* hydroxylated α-cristobalite SiO₂(101) (single silanols, 4.9 OH/nm²), band of the C-C stretch of CH3 bonded to C (the lower in wavenumber of 2 such; 2 modes per cell) at the reacting site after the step O-SiMe3* + [AlMe2(OiPr)]2 → O-Al2Me3(OiPr)2* + SiMe4 (earlier: SiMe3(NMe2) binds at O-H and loses NMe2 as HNMe2), cell area 1.6 nm²: rev-vdW-DF2 (remark: the product may have lower forms) mean length of the stretching bonds 1.520 Å
* amorphous InGaZnO4 with 6.9 OH per nm², band of the Ga-O stretch of OH bonded to Ga (one mode per cell) at the reacting site after the step O-SiH2(NHtBu)* + H2O → O-SiH2(OH)* + tBuNH2 (earlier: SiH2(NHtBu)2 binds at O-H and loses NHtBu as tBuNH2), 1.2 nm² cell: rev-vdW-DF2 (remark: one small patch, and a learned potential made the glass; the product may have lower forms) mean length of the stretching bonds 1.837 Å